Simulation summary

## non-crystalline InGaZnO₄ formed by cooling at 3 kelvin per picosecond, In atom (bonded to 5 O; to 6 O without the defect; 2.48 Å from the defect) at an O vacancy (charge 0; the missing O was bonded to 2 In, 1 Ga and 1 Zn; nearest metals Ga at 1.5 Å, Zn at 1.8 Å, In at 2.0 Å, In at 2.5 Å and Zn at 3.3 Å)
LAK on r2SCAN geometries results
remark: such values missed their lab check, which had only other elements; a learned potential made the glass
C_Q(¹¹⁵In): -189 MHz

## amorphous mixed oxide of indium, gallium and zinc in the atomic proportions 5:1:6, In atom (bonded to 6 O at 2.08 to 2.61 Å), defect-free, melt-quenched sample 1
HSE06 on r2SCAN geometries results
remark: such values missed their lab check, which had only other elements; a learned potential made the glass
C_Q(¹¹⁵In): 329 MHz

## amorphous mixed oxide of indium, gallium and zinc in the atomic proportions 5:1:3, In atom (bonded to 6 O; 3.87 Å from the defect) at interstitial H (charge -1; as a hydroxyl; nearest metals Zn at 2.4 Å, Zn at 2.4 Å, In at 2.7 Å, In at 2.7 Å and Ga at 2.7 Å)
r2SCAN results
remark: such values missed their lab check, which had only other elements; a learned potential made the glass; it may ionize in a larger cell; metals trap two of the electrons, and in HSE06 such forms are almost never as stable as charge +1; the sign means little, as η is near 1
C_Q(¹¹⁵In): -96 MHz
quadrupole asymmetry parameter η: 0.91

## non-crystalline In₂O₃, In atom (neighbours O at 2.04, 2.06, 2.12, 2.19 and 2.43 Å; nearest metal In at 3.13 Å; 2.64 Å from the defect) at an O vacancy (charge +2; the missing O was bonded to 4 In; nearest metals In at 2.5 Å, In at 2.6 Å, In at 2.6 Å, In at 2.8 Å and In at 3.3 Å)
LAK on r2SCAN geometries results
remark: such values missed their lab check, which had only other elements; a learned potential made the glass
C_Q(¹¹⁵In): -316 MHz
quadrupole asymmetry parameter η: 0.75

## amorphous mixed oxide of indium, gallium and zinc in the atomic proportions 3:1:1, In atom (bonded to 6 O; 3.91 Å from the defect) at interstitial H (charge -1; as H on metal; nearest metals In at 1.9 Å, In at 2.1 Å, In at 2.9 Å, In at 3.2 Å and In at 3.7 Å)
r2SCAN results
remark: such values missed their lab check, which had only other elements; a learned potential made the glass; usually not the lowest form at this charge; includes a lasting rearrangement of the glass; the sign means little, as η is near 1
C_Q(¹¹⁵In): 136 MHz
quadrupole asymmetry parameter η: 0.95

## amorphous indium gallium oxide with an atomic In:Ga ratio of 3:1, In atom (bonded to 6 O; 3.74 Å from the defect) at interstitial H (charge -1; as a hydroxyl; nearest metals In at 2.6 Å, In at 2.6 Å, In at 2.6 Å, In at 2.8 Å and In at 3.1 Å)
r2SCAN results
remark: such values missed their lab check, which had only other elements; a learned potential made the glass; it may ionize in a larger cell; metals trap two of the electrons, and in HSE06 such forms are almost never as stable as charge +1; includes a lasting rearrangement of the glass
C_Q(¹¹⁵In): 201 MHz
quadrupole asymmetry parameter η: 0.54

## amorphous mixed oxide of indium, gallium and zinc in the atomic proportions 2:1:1, In atom (bonded to 5 O and 1 H; to 6 O without the defect; 2.07 Å from the defect) at an O vacancy holding one H (charge +1; as H on metal; the missing O was bonded to 2 In and 1 Ga; nearest metals In at 2.1 Å, In at 2.1 Å, Ga at 2.8 Å, Zn at 3.7 Å and Ga at 3.9 Å)
LAK on r2SCAN geometries results
remark: such values missed their lab check, which had only other elements; a learned potential made the glass; includes a lasting rearrangement of the glass
C_Q(¹¹⁵In): 168 MHz

## amorphous indium zinc oxide with an atomic In:Zn ratio of 1:1, In atom (with a share of the trapped electrons; neighbours O at 2.21, 2.27, 2.36 and 2.41 Å; nearest metal Zn at 2.82 Å; 1.48 Å from the defect) at an O vacancy (charge 0; the missing O was bonded to 1 In and 3 Zn; nearest metals In at 1.5 Å, Zn at 1.7 Å, Zn at 2.4 Å, Zn at 2.4 Å and In at 3.4 Å)
HSE06 on r2SCAN geometries results
remark: such values missed their lab check, which had only other elements; a learned potential made the glass
C_Q(¹¹⁵In): -215 MHz
quadrupole asymmetry parameter η: 0.36

## amorphous In-Zn oxide (In:Zn = 1:2), In atom (bonded to 5 O; 3.90 Å from the defect) at an O vacancy (charge 0; the missing O was bonded to 3 In and 1 Zn; nearest metals In at 1.2 Å, Zn at 2.1 Å, In at 2.3 Å, In at 3.1 Å and In at 3.2 Å)
HSE06 on r2SCAN geometries results
remark: such values missed their lab check, which had only other elements; a learned potential made the glass; the structure isn't a minimum in HSE06
C_Q(¹¹⁵In): -159 MHz

## amorphous mixed oxide of indium, gallium and zinc in the atomic proportions 10:1:1, In atom (bonded to 5 O at 2.03 to 2.20 Å), defect-free, melt-quenched sample 4
r2SCAN results
remark: such values missed their lab check, which had only other elements; a learned potential made the glass
C_Q(¹¹⁵In): -190 MHz
quadrupole asymmetry parameter η: 0.77

## amorphous mixed oxide of indium, gallium and zinc in the atomic proportions 1:3:2, In atom (bonded to 5 O at 2.09 to 2.18 Å), defect-free, melt-quenched sample 4
LAK on r2SCAN geometries results
remark: such values missed their lab check, which had only other elements; a learned potential made the glass
C_Q(¹¹⁵In): -227 MHz

## amorphous mixed oxide of indium, gallium and zinc in the atomic proportions 1:2:1, In atom (bonded to 6 O; 3.61 Å from the defect) at an O vacancy holding two H (charge +2; as one H on metal and a hydroxyl; the missing O was bonded to 1 Ga and 3 Zn; nearest metals Zn at 1.8 Å, Zn at 1.9 Å, Zn at 2.1 Å, Ga at 2.4 Å and In at 3.4 Å)
LAK on r2SCAN geometries results
remark: such values missed their lab check, which had only other elements; a learned potential made the glass
C_Q(¹¹⁵In): -203 MHz

## amorphous mixed oxide of indium, gallium and zinc in the atomic proportions 2:3:1, In atom (bonded to 5 O; 3.99 Å from the defect) at an O vacancy holding one H (charge +1; as H on metal; the missing O was bonded to 1 In and 2 Ga; nearest metals Ga at 1.7 Å, In at 2.0 Å, Ga at 2.8 Å, Ga at 2.9 Å and Ga at 3.3 Å)
LAK on r2SCAN geometries results
remark: such values missed their lab check, which had only other elements; a learned potential made the glass
C_Q(¹¹⁵In): 152 MHz

## amorphous indium zinc oxide with an atomic In:Zn ratio of 5:1, In atom (bonded to 6 O at 2.04 to 2.50 Å), defect-free, melt-quenched sample 1
r2SCAN results
remark: such values missed their lab check, which had only other elements; a learned potential made the glass
C_Q(¹¹⁵In): -307 MHz
quadrupole asymmetry parameter η: 0.64

## amorphous mixed oxide of indium, gallium and zinc in the atomic proportions 1:1:2, In atom (bonded to 6 O; 3.69 Å from the defect) at an O vacancy holding two H (charge +2; as one H on metal and a hydroxyl; the missing O was bonded to 1 In, 1 Ga and 2 Zn; nearest metals In at 2.0 Å, Zn at 2.2 Å, Zn at 2.4 Å, Ga at 2.6 Å and Zn at 3.5 Å)
LAK on r2SCAN geometries results
remark: such values missed their lab check, which had only other elements; a learned potential made the glass; includes a lasting rearrangement of the glass
C_Q(¹¹⁵In): 183 MHz

## amorphous mixed oxide of indium, gallium and zinc in the atomic proportions 4:2:3, In atom (neighbours O at 2.07, 2.17, 2.18, 2.23, 2.26 and 2.35 Å; nearest metal Zn at 3.17 Å; 2.71 Å from the defect) at interstitial H (charge +1; as a hydroxyl; nearest metals In at 2.6 Å, In at 2.6 Å, In at 2.7 Å, Ga at 2.8 Å and In at 3.0 Å)
r2SCAN results
remark: such values missed their lab check, which had only other elements; a learned potential made the glass; the sign means little, as η is near 1
C_Q(¹¹⁵In): 194 MHz
quadrupole asymmetry parameter η: 0.93

## amorphous mixed oxide of indium, gallium and zinc in the atomic proportions 3:1:2, In atom (bonded to 6 O at 2.14 to 2.42 Å), defect-free, melt-quenched sample 4
HSE06 on r2SCAN geometries results
remark: such values missed their lab check, which had only other elements; a learned potential made the glass
C_Q(¹¹⁵In): 135 MHz

## amorphous mixed oxide of indium, gallium and zinc in the atomic proportions 2:2:1, In atom (with a share of the trapped electrons; neighbours O at 2.11, 2.14 and 2.15 Å; nearest metal Zn at 2.52 Å; 3.75 Å from the defect) at interstitial H (charge -1; as a hydroxyl; nearest metals Ga at 2.7 Å, Zn at 2.7 Å, In at 2.9 Å, In at 2.9 Å and In at 3.1 Å)
LAK on r2SCAN geometries results
remark: such values missed their lab check, which had only other elements; a learned potential made the glass; metals trap two of the electrons, and in HSE06 such forms are almost never as stable as charge +1
C_Q(¹¹⁵In): 308 MHz
quadrupole asymmetry parameter η: 0.53

## amorphous mixed oxide of indium, gallium and zinc in the atomic proportions 3:2:1, In atom (bonded to 5 O and 1 H; to 6 O without the defect; 1.95 Å from the defect) at interstitial H (charge -1; as H on metal; nearest metals Ga at 1.8 Å, In at 2.0 Å, Zn at 2.4 Å, In at 2.5 Å and Ga at 2.8 Å)
LAK on r2SCAN geometries results
remark: such values missed their lab check, which had only other elements; a learned potential made the glass; usually not the lowest form at this charge; includes a lasting rearrangement of the glass; the sign means little, as η is near 1
C_Q(¹¹⁵In): 203 MHz

## amorphous mixed oxide of indium, gallium and zinc in the atomic proportions 4:1:1, In atom (bonded to 5 O and 1 H; to 6 O without the defect; 1.90 Å from the defect) at an O vacancy holding one H (charge +1; as H on metal; the missing O was bonded to 2 In and 1 Ga; nearest metals In at 2.0 Å, In at 2.2 Å, Ga at 2.9 Å, In at 3.3 Å and In at 3.9 Å)
HSE06 on r2SCAN geometries results
remark: such values missed their lab check, which had only other elements; a learned potential made the glass; includes a lasting rearrangement of the glass
C_Q(¹¹⁵In): -163 MHz

## amorphous indium gallium oxide with an atomic In:Ga ratio of 1:1, In atom (bonded to 5 O; 3.85 Å from the defect) at interstitial H (charge -1; as H on metal; nearest metals Ga at 1.6 Å, Ga at 2.0 Å, Ga at 2.8 Å, In at 3.2 Å and In at 3.2 Å)
r2SCAN results
remark: such values missed their lab check, which had only other elements; a learned potential made the glass; usually not the lowest form at this charge
C_Q(¹¹⁵In): 334 MHz
quadrupole asymmetry parameter η: 0.85

## amorphous mixed oxide of indium, gallium and zinc in the atomic proportions 1:4:1, In atom (bonded to 5 O; to 6 O without the defect; 2.50 Å from the defect) at an O vacancy holding one H (charge +1; as H on metal; the missing O was bonded to 1 In and 2 Ga; nearest metals Ga at 1.9 Å, In at 2.5 Å, Ga at 2.9 Å, Ga at 2.9 Å and Ga at 3.3 Å)
LAK on r2SCAN geometries results
remark: such values missed their lab check, which had only other elements; a learned potential made the glass
C_Q(¹¹⁵In): 271 MHz

## amorphous indium zinc oxide with an atomic In:Zn ratio of 1:5, In atom (bonded to 5 O; 2.62 Å from the defect) at an O vacancy holding two H (charge +2; as one H on metal and a hydroxyl; the missing O was bonded to 1 In and 3 Zn; nearest metals Zn at 1.9 Å, Zn at 2.2 Å, In at 2.3 Å, Zn at 2.8 Å and Zn at 3.1 Å)
r2SCAN results
remark: such values missed their lab check, which had only other elements; a learned potential made the glass
C_Q(¹¹⁵In): 198 MHz
quadrupole asymmetry parameter η: 0.63

## amorphous In-Ga-Zn oxide (In:Ga:Zn = 2:1:2), In atom (bonded to 6 O at 2.08 to 2.34 Å), defect-free, quenched sample 2
r2SCAN with semicore states results
remark: such values missed their lab check, which had only other elements; a learned potential made the glass
C_Q(¹¹⁵In): 228 MHz